First-principles data

Crystal & Space group & Case & Functional & Remark & Computed bandgap energy [eV] & expt. \\
\hline
HfZr2Co & Cmc21, #36 & - & r2SCAN+rVV10 & - & 0.00 & - \\
K2ZrF6 & C2/c, #15 & - & HSE & - & 8.08 & - \\
Cd3ZnS3Te & Cm & - & HISS & - & 1.55 & - \\
CsRbCd2P2 & C2/m & - & N12-SX & - & 1.04 & - \\
ordered Ga2Se1.5Te1.5 & Cm, #8 & - & HSE & - & 1.61 & - \\
NbIrCuAl & F-43m, #216 & (110) surface plane, 6.5 Å slab & N12-SX & - & 0.00 & - \\
La5RuSe4 & I4/m, #87 & - & r²SCAN & - & 0.00 & - \\
GdCu2In & - & (110) film, ca. 9 Å thick & HSE & - & 0.00 & - \\
Sc4Ir2Si & - & (0001) film, ca. 15 Å thick, in the ordered crystal's own setting, outermost Sc sites occupied by Y & GGA-PBEsol & - & 0.00 & - \\
Co2Ni7 & - & (11-20) film, about 8 Å thick ({211} on the underlying cubic axes), with Fe for the outermost Ni & r²SCAN & - & 0.00 & - \\
ordered Sb2S1.5Te1.5 & P2/m, #10 & sheet, 3-layer stack & vdW-DF-cx & doubtful: the gap is so narrow that the bands may be crossed or inverted & 0.02 & - \\
Cd4SSe3 & C2/m & (010) surface, 3.9 Å film & HSE & - & 1.79 & - \\
Li4ZnN2 & R-3m, #166 & - & HSEsol & - & 2.06 & - \\
HgSnBi2 & Fm-3m, #225 & - & HSE & - & 0.00 & - \\
rock salt YN & - & - & HSE & - & 1.09 & band gap = 1.5 eV \\
chalcopyrite CuBSe2 & - & - & MS1 & - & 1.78 & - \\
Hf2NiCu3Al2 & P3m1, #156 & (11-20) surface plane, 8.3 Å slab & HSE & - & 0.00 & - \\
CoPt2 & I41/amd, #141 & (001) surface plane, 5.7 Å slab & r²SCAN & - & 0.00 & - \\
Ag2AlF5 & - & (010) film, about 14 Å thick (on the ordered crystal's own axes), with Br for the outermost F & HSEsol & - & 1.69 & - \\
Ta8V3Mo & I4mm, #107 & - & optB88-vdW & - & 0.00 & - \\
KZnP & - & (11-20) film, ca. 8 Å thick & GGA-PBEsol & - & 1.43 & - \\
HgGe2S2 & R-3m, #166 & (11-20) surface plane, 3.6 Å slab & optB88-vdW & - & 0.15 & - \\
Hf4C2AsTe & P-6m2 & (11-20) surface, 5.1 Å film & HSE12s & - & 0.00 & - \\
KGaSe2 & C2/c, #15 & - & HSE & - & 3.41 & - \\
Ba2CaB2Se5S & P1 & - & M08-SO & - & 4.42 & - \\
pyrite LiO2 & - & (001) surface plane, 12.0 Å slab & r2SCAN-L & - & 0.00 & - \\
SrRuPF & P4/nmm, #129 & (100) surface plane, 6.0 Å slab & HISS & - & 0.00 & - \\
CsRbLiSb & P21/m, #11 & - & PBE0 & - & 2.12 & - \\
Ta2Co3Cu3 & Cm & (010) surface, 7.2 Å film & r²SCAN & - & 0.00 & - \\
TiIrPdCu & F-43m & (110) surface, 4.3 Å film & HSE & - & 0.00 & - \\
Sr3Ti2O6 & I4/mmm, #139 & (101) surface plane, 3.8 Å slab & r²SCAN & - & 0.00 & - \\
Ti2VNb2Cr2 & C2/m & - & DFT-LDA & - & 0.00 & - \\